Simulation summary

Task: estimate the HSE06+D3 result for WMo<sub>2</sub>Te<sub>6</sub> (space group R3m).
Answer: formation energy -0.25 eV per atom

Q: What does r2SCAN give for Ti<sub>2</sub>HgC (space group P6<sub>3</sub>/mmc)?
A: The formation energy is -0.68 eV per atom.